Compound, Space group, observed, Method, Theoretical energy gap [eV]
Bi4IrO9, R3, -, r2SCAN meta-GGA, 0.50
RbMn2AsTe, I4mm, -, HSE06 hybrid DFT, 1.77
MgBe8P6, P2/m, -, HSE06 hybrid DFT, 1.46
MgInO2, R-3m, -, r2SCAN meta-GGA, 0.37
PdIn2Se4, P2_1/c, -, r²SCAN+rVV10, 0.83
NbNi3Se5, P4/mmm, -, r²SCAN+rVV10, 0.00
MoMnRuIr5, Amm2, -, r2SCAN meta-GGA, 0.00
NiSnSb2S6, P-3m1, -, r²SCAN+rVV10, 0.00
Bi2FeO5, P2_1, -, r²SCAN+U+rVV10, 1.55
BaBiSnF7, P2_1/c, -, r2SCAN meta-GGA, 4.44
Zr4TaNbN6, P-62m, -, r2SCAN meta-GGA, 0.00
HgSb2, I4122, -, r²SCAN+D4, 0.00
K3Ta2TcO8F, Cmcm, -, HSE06 hybrid DFT, 2.53
Bi2Se3, P63/m, "Bi2Se3 (tetradymite, R-3m): band gap 0.27 eV (298 K)", HSE06 hybrid DFT, 1.51
BiRuSiO5, C2/c, -, HSE06 hybrid DFT, 2.20
MnFeRu4SnSb, P4/mmm, -, r2SCAN meta-GGA, 0.00
K2TaTcO5F, Cmmm, -, HSE06 hybrid DFT, 2.25
LaF, P4_2/mmc, -, r2SCAN meta-GGA, 0.00
RbFeO2, P2_1, -, r²SCAN+U, 2.80
Pt2In2Te5, C2/m, -, r²SCAN+rVV10, 0.00
B4C, Cc, "B4C (R-3m): band gap 2.09 eV (boron carbide, exact stoichiometry not stated; later revised value)", HSE06 hybrid DFT, 3.95
Na2Bi3Sc2TiOs3O18, P3, -, HSE06 hybrid DFT, 1.52
RbBF4, Pnma, -, DD-RSH-CAM with spin-orbit coupling, 15.52
Ti3CoB, Pm-3m, -, r2SCAN meta-GGA, 0.00